Calculated properties

Compound, Space group, Method, Static dielectric constant ε_0
orthorhombic Au2 K1 Rb1 S2, Amm2, PBEsol, 9.7